When gaseous NiCp(allyl) (name: (allyl)(cyclopentadienyl)nickel) is calculated with B2GP-PLYP-D3(BJ)//ωB97X-D3(BJ) (remark: not checked against measurements), the ionization energy (adiabatic, cation rearranged) is 7.21 eV and the adiabatic electron affinity is 0.08 eV.
When gaseous BH(NHMe)2 (name: bis(methylamino)borane) is calculated with ωB97M-V//ωB97X-D3(BJ) (remark: not checked against measurements), the adiabatic ionization potential is 8.27 eV.
We ran ωB97M-V//ωB97X-D3(BJ) on gaseous CH3CCl(CH2)CH3 (remark: not checked against measurements) and found that its ionization energy (adiabatic, cation rearranged) is 6.91 eV.
When gaseous MnH(CO)4 (name: tetracarbonylhydridomanganese) is calculated with PBE0-D3(BJ)//ωB97X-D3(BJ) (remark: not checked against measurements; a ground state's spin is unsure), the adiabatic ionization potential is 8.06 eV.
When gaseous SeCl(OiPr) (name: chloro(isopropoxo)selenium) is calculated with B2GP-PLYP-D3(BJ)//ωB97X-D3(BJ) (remark: not checked against measurements; the ion is at best metastable), the adiabatic ionization potential is 8.35 eV.
When gaseous PI3 (name: phosphorus triiodide) is calculated with PBE0-D3(BJ)//ωB97X-D3(BJ) (remark: not checked against measurements), the adiabatic ionization potential is 8.52 eV, the vertical electron affinity (VEA) is 1.19 eV, the adiabatic electron affinity is 2.09 eV and the vertical electron detachment energy of the anion is 3.05 eV.
We ran r2SCAN-D4//ωB97X-D3(BJ) on gaseous AsCl2(NEtMe) (name: dichloro(ethylmethylamino)arsine) (remark: not checked against measurements; the ion is at best metastable) and found that its adiabatic ionization potential is 8.07 eV.
We ran ωB97M-V//ωB97X-D3(BJ) on gaseous Ti(MeCp)Br2 (name: dibromo(methylcyclopentadienyl)titanium) (remark: not checked against measurements) and found that its adiabatic ionization potential is 7.71 eV.
When gaseous ZnMe(nBu) (name: butyl(methyl)zinc) is calculated with ωB97M-V//ωB97X-D3(BJ) (remark: not checked against measurements), the adiabatic ionization potential is 8.31 eV.
When gaseous AsMe2 (name: dimethylarsenic) is calculated with ωB97M-V//ωB97X-D3(BJ), the adiabatic ionization potential is 7.77 eV.
When gaseous IrCl (name: iridium monochloride) is calculated with r2SCAN-D4//ωB97X-D3(BJ) (remark: not checked against measurements), the adiabatic ionization potential is 9.05 eV.
When gaseous IrF2Cl2 (name: dichlorodifluoroiridium) is calculated with PBE0-D3(BJ)//ωB97X-D3(BJ) (remark: not checked against measurements; a ground state's spin is unsure), the adiabatic ionization potential is 10.65 eV.
When gaseous GeCl2 (name: germanium dichloride) is calculated with r2SCAN-D4//ωB97X-D3(BJ) (remark: not checked against measurements), the adiabatic ionization potential is 9.99 eV, the vertical electron affinity (VEA) is 1.26 eV, the adiabatic electron affinity is 1.52 eV and the vertical electron detachment energy of the anion is 1.71 eV.
We ran PBE0-D3(BJ)//ωB97X-D3(BJ) on gaseous W(iPr)F5 (name: pentafluoro(isopropyl)tungsten) (remark: not checked against measurements; DFT may falsely share the charge between the ion's pieces) and found that its AIE (cation is a loosely bound fragment complex) is 8.73 eV.
We ran r2SCAN-D4//ωB97X-D3(BJ) on gaseous IrOI2 (name: diiodooxoiridium) (remark: not checked against measurements; a ground state's spin is unsure) and found that its adiabatic ionization potential is 8.57 eV.
We ran B2GP-PLYP-D3(BJ)//ωB97X-D3(BJ) on gaseous Ga(iPr) (name: isopropylgallium) (remark: not checked against measurements) and found that its adiabatic ionization potential is 7.01 eV.
We ran ωB97M-V//ωB97X-D3(BJ) on gaseous In(NEtMe)2 (name: bis(ethylmethylamido)indium) (remark: not checked against measurements; the ion is at best metastable) and found that its adiabatic ionization potential is 6.01 eV.
When gaseous InF2(PMe3) (name: difluoro(trimethylphosphine)indium) is calculated with ωB97M-V//ωB97X-D3(BJ) (remark: not checked against measurements), the adiabatic ionization potential is 6.58 eV.
When gaseous FeCl3 (name: iron trichloride) is calculated with r2SCAN-D4//ωB97X-D3(BJ) (remark: not checked against measurements; a ground state's spin is unsure), the adiabatic ionization potential is 10.85 eV.
We ran CCSD(T)//ωB97X-D3(BJ) on gaseous ZrFCl2 (name: dichlorofluorozirconium) (remark: not checked against measurements) and found that its adiabatic ionization potential is 7.93 eV and its vertical electron affinity (VEA) is 1.29 eV.
When gaseous Ni(PH3) (name: (phosphine)nickel) is calculated with ωB97M-V//ωB97X-D3(BJ) (remark: not checked against measurements; unsure, as CCSD(T) disagrees), the adiabatic ionization potential is 5.92 eV.
We ran r2SCAN-D4//ωB97X-D3(BJ) on gaseous OsO (name: osmium monoxide) (remark: not checked against measurements; a ground state's spin is unsure; lacks the spin-orbit correction) and found that its adiabatic ionization potential is 8.79 eV, its vertical electron affinity (VEA) is 1.52 eV and its adiabatic electron affinity is 2.05 eV.
We ran ωB97M-V//ωB97X-D3(BJ) on gaseous TiFCl3 (name: trichlorofluorotitanium) (remark: not checked against measurements) and found that its adiabatic ionization potential is 11.45 eV, its vertical electron affinity (VEA) is 2.24 eV, its adiabatic electron affinity is 2.91 eV and its vertical electron detachment energy of the anion is 3.45 eV.
We ran B2GP-PLYP-D3(BJ)//ωB97X-D3(BJ) on gaseous CuCl(OH) (name: chloro(hydroxo)copper) (remark: not checked against measurements; a ground state's spin is unsure; an electronic state is unsure) and found that its adiabatic ionization potential is 11.15 eV.
We ran r2SCAN-D4//ωB97X-D3(BJ) on gaseous FeCp(NH2) (name: amido(cyclopentadienyl)iron) (remark: not checked against measurements; a structure keeps a stray imaginary mode) and found that its adiabatic ionization potential is 6.89 eV.
When gaseous PtF6 (name: platinum hexafluoride) is calculated with B2GP-PLYP-D3(BJ)//ωB97X-D3(BJ) (remark: not checked against measurements), the adiabatic ionization potential is 13.23 eV, the vertical electron affinity (VEA) is 6.48 eV, the adiabatic electron affinity is 6.70 eV and the vertical electron detachment energy of the anion is 6.82 eV.
We ran B2GP-PLYP-D3(BJ)//ωB97X-D3(BJ) on gaseous CH3CCl3 (name: 1,1,1-trichloroethane) (remark: not checked against measurements) and found that its AIE (cation is a loosely bound fragment complex) is 10.50 eV, its adiabatic electron affinity (AEA) with the anion as a loose complex of fragments is 0.88 eV and its anion vertical detachment energy (anion consists of loosely bound fragments) is 3.92 eV.
When gaseous MoH(CO)2 (name: dicarbonylhydridomolybdenum) is calculated with CCSD(T)//ωB97X-D3(BJ) (remark: not checked against measurements; a ground state's spin is unsure), the adiabatic ionization potential is 7.51 eV, the adiabatic electron affinity is 1.71 eV and the vertical electron detachment energy of the anion is 2.73 eV.
We ran r2SCAN-D4//ωB97X-D3(BJ) on gaseous AlF2(NH2) (name: amidodifluoroaluminium) (remark: not checked against measurements) and found that its adiabatic ionization potential is 10.04 eV, its adiabatic electron affinity is 0.44 eV and its vertical electron detachment energy of the anion is 1.37 eV.
We ran ωB97M-V//ωB97X-D3(BJ) on gaseous Ga(SMe)2 (name: bis(methanethiolato)gallium) (remark: not checked against measurements) and found that its adiabatic ionization potential is 6.71 eV.
When gaseous AlF2(py) (name: difluoro(pyridine)aluminium) is calculated with ωB97M-V//ωB97X-D3(BJ) (remark: not checked against measurements), the adiabatic ionization potential is 5.42 eV.
When gaseous WF4(OiPr) (name: tetrafluoro(isopropoxo)tungsten) is calculated with ωB97M-V//ωB97X-D3(BJ) (remark: not checked against measurements), the adiabatic ionization potential is 7.68 eV.